First-principles data

| Formula | Symmetry | Theory | Bare plasma frequency ω_pl [eV] | rms band velocity at the Fermi level [×10⁵ m/s] | Interconnect figure of merit ρλ [×10⁻¹⁶ Ω m²] | Smallest principal plasma frequency [eV] | max. plasma freq. [eV] | Electrical resistivity times electron mean free path (ρ·λ) for transport along the best axis [×10⁻¹⁶ Ω m²] |
|---|---|---|---|---|---|---|---|---|
| GaNi15Ti4 | P4/mmm, No. 123 | r²SCAN | 2.03 | 2.42 | 41.0 | 1.44 | 2.27 | 32.6 |
| ThCr2Si2-type Rh2BaAs2 | - | r²SCAN | 4.07 | 4.64 | 14.7 | 3.80 | 4.20 | 13.7 |